Calculated properties

With DFT-r2SCAN, we obtain for Nd2Co15Ga2 (space group No. 166) a Vzz(Ga) of 1.69 ×10²¹ V/m², an asymmetry parameter η of the Ga EFG tensor of 0.00, a size of the Ga NMR quadrupolar coupling CQ of 6.98 MHz and a highest NQR transition frequency for Ga of 3.49 MHz.
Calculations on K4CaBr6 (space group No. 167) with r2SCAN+rVV10 yield a Vzz(Ca) of -0.057 ×10²¹ V/m², an asymmetry parameter η of the Ca EFG tensor of 0.00, a size of the Ca NMR quadrupolar coupling CQ of 0.057 MHz, a highest NQR transition frequency for Ca of 0.012 MHz, a Vzz(Br) of 3.33 ×10²¹ V/m² and an asymmetry parameter η of the Br EFG tensor of 0.75.
Calculations on SrLaAgTe3 (space group No. 62) with r2SCAN+rVV10 yield a Vzz(La) of -2.90 ×10²¹ V/m², an asymmetry parameter η of the La EFG tensor of 0.74, a size of the La NMR quadrupolar coupling CQ of 14.4 MHz and a highest NQR transition frequency for La of 2.91 MHz.
Calculations on CsCu2PtCl8 (space group No. 148) with r2SCAN+U+rVV10 yield a Vzz(Cs) of 8.86 ×10²¹ V/m², an asymmetry parameter η of the Cs EFG tensor of 0.00, a size of the Cs NMR quadrupolar coupling CQ of 0.735 MHz, a highest NQR transition frequency for Cs of 0.157 MHz, a Vzz(Cu) of 8.88 ×10²¹ V/m² and an asymmetry parameter η of the Cu EFG tensor of 0.00.
With DFT-r2SCAN, we obtain for Pd3Si (space group C2/m) a Vzz(Si) of -1.92 ×10²¹ V/m² and an asymmetry parameter η of the Si EFG tensor of 0.02.
Calculations on Cs2UI4Cl2 (space group No. 12) with r2SCAN+U yield a Vzz(Cs) of 1.33 ×10²¹ V/m², an asymmetry parameter η of the Cs EFG tensor of 0.75, a size of the Cs NMR quadrupolar coupling CQ of 0.110 MHz, a highest NQR transition frequency for Cs of 0.022 MHz, a Vzz(I) of 14.7 ×10²¹ V/m² and an asymmetry parameter η of the I EFG tensor of 0.37.
Calculations on BaCaSiO4 (space group P21/m) with DFT-r2SCAN yield a Vzz(Ba) of -13.8 ×10²¹ V/m², an asymmetry parameter η of the Ba EFG tensor of 0.09, a size of the Ba NMR quadrupolar coupling CQ of 78.8 MHz, a highest NQR transition frequency for Ba of 39.5 MHz, a Vzz(Ca) of -1.94 ×10²¹ V/m² and an asymmetry parameter η of the Ca EFG tensor of 0.92.
Calculations on NaAgSe (space group No. 62) with DFT-r2SCAN yield a Vzz(Se) of 13.3 ×10²¹ V/m² and an asymmetry parameter η of the Se EFG tensor of 0.68.
With r2SCAN+rVV10, we obtain for La6Bi3SbTe2 (space group No. 12) a Vzz(Sb) of 1.52 ×10²¹ V/m², an asymmetry parameter η of the Sb EFG tensor of 0.81, a size of the Sb NMR quadrupolar coupling CQ of 19.9 MHz, a highest NQR transition frequency for Sb of 5.44 MHz, a Vzz(Te) of -1.58 ×10²¹ V/m² and an asymmetry parameter η of the Te EFG tensor of 0.50.
Calculations on BaPdScTe3 (space group P21/m) with r2SCAN+rVV10 yield a Vzz(Ba) of 3.37 ×10²¹ V/m², an asymmetry parameter η of the Ba EFG tensor of 0.60, a size of the Ba NMR quadrupolar coupling CQ of 19.2 MHz, a highest NQR transition frequency for Ba of 10.2 MHz, a Vzz(Pd) of 7.66 ×10²¹ V/m² and an asymmetry parameter η of the Pd EFG tensor of 0.90.
With DFT-r2SCAN, we obtain for Mn2Co5GeB2 (space group No. 127) a Vzz(Mn) of 2.88 ×10²¹ V/m², an asymmetry parameter η of the Mn EFG tensor of 0.89, a size of the Mn NMR quadrupolar coupling CQ of 23.0 MHz, a highest NQR transition frequency for Mn of 6.19 MHz, a Vzz(Ge) of 5.44 ×10²¹ V/m² and an asymmetry parameter η of the Ge EFG tensor of 0.00.
With DFT-r2SCAN, we obtain for La3Ir2O (space group No. 15) a Vzz(O) of 2.90 ×10²¹ V/m², an asymmetry parameter η of the O EFG tensor of 0.33, a size of the O NMR quadrupolar coupling CQ of 1.80 MHz and a highest NQR transition frequency for O of 0.528 MHz.
Calculations on Sc2GaSb (space group Cmcm) with DFT-r2SCAN yield a Vzz(Ga) of -4.08 ×10²¹ V/m², an asymmetry parameter η of the Ga EFG tensor of 0.73, a size of the Ga NMR quadrupolar coupling CQ of 16.9 MHz, a highest NQR transition frequency for Ga of 9.14 MHz, a Vzz(Sb) of -2.10 ×10²¹ V/m² and an asymmetry parameter η of the Sb EFG tensor of 0.50.
Calculations on Na2U3Se8 (space group No. 12) with r2SCAN+rVV10 yield a Vzz(Na) of 0.42 ×10²¹ V/m², an asymmetry parameter η of the Na EFG tensor of 0.88, a size of the Na NMR quadrupolar coupling CQ of 1.07 MHz and a highest NQR transition frequency for Na of 0.597 MHz.
Calculations on Ti2Pd6Au (space group No. 12) with DFT-r2SCAN yield a Vzz(Ti) of -1.28 ×10²¹ V/m², an asymmetry parameter η of the Ti EFG tensor of 0.63, a size of the Ti NMR quadrupolar coupling CQ of 7.63 MHz and a highest NQR transition frequency for Ti of 1.57 MHz.
Calculations on C13H8BrI2NO (space group No. 2) with r2SCAN+rVV10 yield a Vzz(O) of 13.2 ×10²¹ V/m², an asymmetry parameter η of the O EFG tensor of 0.32, a size of the O NMR quadrupolar coupling CQ of 8.15 MHz, a highest NQR transition frequency for O of 2.40 MHz, a Vzz(N) of -7.73 ×10²¹ V/m² and an asymmetry parameter η of the N EFG tensor of 0.01.